Computed values

r2SCAN gives the 193Ir Mössbauer spectrum of Ir2MnAl (space group P4/mmm) an isomeric shift of iridium referred to Ir metal of -0.24 mm/s.